DFT results

r2SCAN meta-GGA run on Hf2TiC3 in P-3m1 finished: ħω_p (r²SCAN) = 3.72 eV, ρ(300 K) for 8 nm × 8 nm wire from r2SCAN = 45.3 μΩ cm, Ziman resistivity ρ_e-ph at T = 77 K (r²SCAN) = 0.87 μΩ cm, Drude momentum relaxation time at room temperature calculated with r²SCAN = 25.2 fs, phonon-limited (1/ρ)(dρ/dT) at room temperature from r2SCAN = 0.511 % per K, resistivity ratio of the least conductive to the most conductive direction at the r2SCAN level = 1.07
r2SCAN meta-GGA run on Ti3MoC3 in Cmcm finished: ħω_p (r²SCAN) = 2.98 eV, ρ(300 K) for 8 nm × 8 nm wire from r2SCAN = 48.9 μΩ cm, Ziman resistivity ρ_e-ph at T = 77 K (r²SCAN) = 3.85 μΩ cm, Drude momentum relaxation time at room temperature calculated with r²SCAN = 13.8 fs, phonon-limited (1/ρ)(dρ/dT) at room temperature from r2SCAN = 0.446 % per K, resistivity anisotropy ρ_max/ρ_min = 1.53
the bands' velocities (r2SCAN, with PBEsol's spin-orbit correction) run on Ba2Rh2Sn in C2/c finished: ħω_p (r²SCAN) = 2.44 eV
r2SCAN meta-GGA run on NdTh in R-3m finished: ħω_p (r²SCAN) = 5.28 eV, ρ(300 K) for 8 nm × 8 nm wire from r2SCAN = 55.9 μΩ cm, Ziman resistivity ρ_e-ph at T = 77 K (r²SCAN) = 12.14 μΩ cm, Drude momentum relaxation time at room temperature calculated with r²SCAN = 3.3 fs, phonon-limited (1/ρ)(dρ/dT) at room temperature from r2SCAN = 0.339 % per K, resistivity anisotropy ρ_max/ρ_min = 1.47
r2SCAN meta-GGA run on gamma-TiCu in P4/nmm finished: ħω_p (r²SCAN) = 4.32 eV, ρ(300 K) for 8 nm × 8 nm wire from r2SCAN = 27.5 μΩ cm, Ziman resistivity ρ_e-ph at T = 77 K (r²SCAN) = 2.31 μΩ cm, Drude momentum relaxation time at room temperature calculated with r²SCAN = 14.1 fs, phonon-limited (1/ρ)(dρ/dT) at room temperature from r2SCAN = 0.380 % per K, resistivity ratio of the least conductive to the most conductive direction at the r2SCAN level = 1.56
r2SCAN meta-GGA run on NdCd6 in P4/mmm finished: ħω_p (r²SCAN) = 4.79 eV, ρ(300 K) for 8 nm × 8 nm wire from r2SCAN = 64.2 μΩ cm, Ziman resistivity ρ_e-ph at T = 77 K (r²SCAN) = 12.85 μΩ cm, Drude momentum relaxation time at room temperature calculated with r²SCAN = 3.9 fs, phonon-limited (1/ρ)(dρ/dT) at room temperature from r2SCAN = 0.338 % per K, resistivity anisotropy ρ_max/ρ_min = 1.14
r2SCAN meta-GGA run on Sc3Ir4Al in Pmmm finished: ħω_p (r²SCAN) = 1.73 eV, ρ(300 K) for 8 nm × 8 nm wire from r2SCAN = 10.1 μΩ cm, Ziman resistivity ρ_e-ph at T = 77 K (r²SCAN) = 0.88 μΩ cm, Drude momentum relaxation time at room temperature calculated with r²SCAN = 272 fs, temperature coefficient of resistivity (TCR) due to electron-phonon scattering at room temperature = 0.379 % per K, resistivity ratio of the least conductive to the most conductive direction at the r2SCAN level = 4.65
r2SCAN meta-GGA run on HfNbC2 in R-3m finished: ħω_p (r²SCAN) = 5.86 eV, ρ(300 K) for 8 nm × 8 nm wire from r2SCAN = 34.6 μΩ cm, Ziman resistivity ρ_e-ph at T = 77 K (r²SCAN) = 2.21 μΩ cm, Drude momentum relaxation time at room temperature calculated with r²SCAN = 6.6 fs, phonon-limited (1/ρ)(dρ/dT) at room temperature from r2SCAN = 0.444 % per K, resistivity ratio of the least conductive to the most conductive direction at the r2SCAN level = 1.14
r2SCAN meta-GGA run on Hf2PbC in P63/mmc finished: ħω_p (r²SCAN) = 5.38 eV, ρ(300 K) for 8 nm × 8 nm wire from r2SCAN = 20.9 μΩ cm, Ziman resistivity ρ_e-ph at T = 77 K (r²SCAN) = 2.92 μΩ cm, Drude momentum relaxation time at room temperature calculated with r²SCAN = 10.3 fs, temperature coefficient of resistivity (TCR) due to electron-phonon scattering at room temperature = 0.373 % per K, resistivity ratio of the least conductive to the most conductive direction at the r2SCAN level = 4.20
r2SCAN meta-GGA run on Ta4CoAs in I422 finished: ħω_p (r²SCAN) = 1.63 eV, ρ(300 K) for 8 nm × 8 nm wire from r2SCAN = 112.6 μΩ cm, Ziman resistivity ρ_e-ph at T = 77 K (r²SCAN) = 14.26 μΩ cm, electron momentum relaxation time at room temperature (Drude model) = 20.71 fs, phonon-limited (1/ρ)(dρ/dT) at room temperature from r2SCAN = 0.360 % per K, resistivity ratio of the least conductive to the most conductive direction at the r2SCAN level = 1.66
r2SCAN meta-GGA run on Th2CN in R-3m finished: ħω_p (r²SCAN) = 4.84 eV, ρ(300 K) for 8 nm × 8 nm wire from r2SCAN = 41.4 μΩ cm, Ziman resistivity ρ_e-ph at T = 77 K (r²SCAN) = 2.39 μΩ cm, Drude momentum relaxation time at room temperature calculated with r²SCAN = 8.0 fs, phonon-limited (1/ρ)(dρ/dT) at room temperature from r2SCAN = 0.413 % per K, resistivity ratio of the least conductive to the most conductive direction at the r2SCAN level = 1.23
r2SCAN meta-GGA run on Pt2RhGe in Fmmm finished: ħω_p (r²SCAN) = 3.15 eV, ρ(300 K) for 8 nm × 8 nm wire from r2SCAN = 60.6 μΩ cm, Ziman resistivity ρ_e-ph at T = 77 K (r²SCAN) = 11.13 μΩ cm, Drude momentum relaxation time at room temperature calculated with r²SCAN = 8.3 fs, phonon-limited (1/ρ)(dρ/dT) at room temperature from r2SCAN = 0.351 % per K, resistivity ratio of the least conductive to the most conductive direction at the r2SCAN level = 1.49
r2SCAN meta-GGA run on Zr3GaO in Cmcm finished: ħω_p (r²SCAN) = 3.39 eV, ρ(300 K) for 8 nm × 8 nm wire from r2SCAN = 28.4 μΩ cm, Ziman resistivity ρ_e-ph at T = 77 K (r²SCAN) = 5.68 μΩ cm, electron momentum relaxation time at room temperature (Drude model) = 10.2 fs, phonon-limited (1/ρ)(dρ/dT) at room temperature from r2SCAN = 0.375 % per K, resistivity ratio of the least conductive to the most conductive direction at the r2SCAN level = 6.10
the bands' velocities (r2SCAN, with PBEsol's spin-orbit correction) run on NaIrP in P4/nmm finished: ħω_p (r²SCAN) = 3.54 eV
r2SCAN meta-GGA run on Tm2Zn17 in R-3m finished: ħω_p (r²SCAN) = 4.51 eV, ρ(300 K) for 8 nm × 8 nm wire from r2SCAN = 37.3 μΩ cm, Ziman resistivity ρ_e-ph at T = 77 K (r²SCAN) = 3.16 μΩ cm, Drude momentum relaxation time at room temperature calculated with r²SCAN = 14.0 fs, phonon-limited (1/ρ)(dρ/dT) at room temperature from r2SCAN = 0.352 % per K, resistivity ratio of the least conductive to the most conductive direction at the r2SCAN level = 1.14
r2SCAN meta-GGA run on Tb2PbN in P6_3/mmc finished: ħω_p (r²SCAN) = 3.89 eV, ρ(300 K) for 8 nm × 8 nm wire from r2SCAN = 34.0 μΩ cm, Ziman resistivity ρ_e-ph at T = 77 K (r²SCAN) = 4.70 μΩ cm, Drude momentum relaxation time at room temperature calculated with r²SCAN = 12.1 fs, temperature coefficient of resistivity (TCR) due to electron-phonon scattering at room temperature = 0.366 % per K, resistivity ratio of the least conductive to the most conductive direction at the r2SCAN level = 6.03
r2SCAN meta-GGA run on La2PdAl4Ge2 in I4/mmm finished: ħω_p (r²SCAN) = 3.71 eV, ρ(300 K) for 8 nm × 8 nm wire from r2SCAN = 47.5 μΩ cm, Ziman resistivity ρ_e-ph at T = 77 K (r²SCAN) = 7.41 μΩ cm, Drude momentum relaxation time at room temperature calculated with r²SCAN = 8.0 fs, temperature coefficient of resistivity (TCR) due to electron-phonon scattering at room temperature = 0.359 % per K, resistivity ratio of the least conductive to the most conductive direction at the r2SCAN level = 4.04
the bands' velocities (r2SCAN, with PBEsol's spin-orbit correction) run on TaV2C in Cmcm finished: ħω_p (r²SCAN) = 3.90 eV
r2SCAN meta-GGA run on Nb8TlC4 in C2/m finished: ħω_p (r²SCAN) = 2.84 eV, ρ(300 K) for 8 nm × 8 nm wire from r2SCAN = 53.8 μΩ cm, Ziman resistivity ρ_e-ph at T = 77 K (r²SCAN) = 7.94 μΩ cm, Drude momentum relaxation time at room temperature calculated with r²SCAN = 9.2 fs, phonon-limited (1/ρ)(dρ/dT) at room temperature from r2SCAN = 0.398 % per K, resistivity anisotropy ρ_max/ρ_min = 2.30
r2SCAN meta-GGA run on HoPtAs in P6_3/mmc finished: ħω_p (r²SCAN) = 3.11 eV, ρ(300 K) for 8 nm × 8 nm wire from r2SCAN = 51.7 μΩ cm, Ziman resistivity ρ_e-ph at T = 77 K (r²SCAN) = 9.40 μΩ cm, Drude momentum relaxation time at room temperature calculated with r²SCAN = 11.3 fs, temperature coefficient of resistivity (TCR) due to electron-phonon scattering at room temperature = 0.345 % per K, resistivity ratio of the least conductive to the most conductive direction at the r2SCAN level = 1.25
r2SCAN meta-GGA run on Ru2B3 in P6_3/mmc finished: ħω_p (r²SCAN) = 4.90 eV, ρ(300 K) for 8 nm × 8 nm wire from r2SCAN = 13.4 μΩ cm, Ziman resistivity ρ_e-ph at T = 77 K (r²SCAN) = 0.35 μΩ cm, Drude momentum relaxation time at room temperature calculated with r²SCAN = 39.3 fs, phonon-limited (1/ρ)(dρ/dT) at room temperature from r2SCAN = 0.466 % per K, resistivity ratio of the least conductive to the most conductive direction at the r2SCAN level = 1.93
r2SCAN meta-GGA run on Li4MgGa in P6/mmm finished: ħω_p (r²SCAN) = 5.37 eV, ρ(300 K) for 8 nm × 8 nm wire from r2SCAN = 27.4 μΩ cm, Ziman resistivity ρ_e-ph at T = 77 K (r²SCAN) = 2.27 μΩ cm, Drude momentum relaxation time at room temperature calculated with r²SCAN = 10.2 fs, phonon-limited (1/ρ)(dρ/dT) at room temperature from r2SCAN = 0.382 % per K, resistivity ratio of the least conductive to the most conductive direction at the r2SCAN level = 1.44
the bands' velocities (r2SCAN, with PBEsol's spin-orbit correction) run on Heusler ScPd2Sn in Fm-3m finished: ħω_p (r²SCAN) = 4.48 eV
r2SCAN meta-GGA run on LiEr6S8 in Fm-3m finished: ħω_p (r²SCAN) = 4.36 eV, ρ(300 K) for 8 nm × 8 nm wire from r2SCAN = 36.4 μΩ cm, phonon-limited electrical resistivity at 77 K from the Ziman formula = 3.52 μΩ cm, Drude momentum relaxation time at room temperature calculated with r²SCAN = 11.7 fs, phonon-limited (1/ρ)(dρ/dT) at room temperature from r2SCAN = 0.366 % per K, resistivity ratio of the least conductive to the most conductive direction at the r2SCAN level = 1.00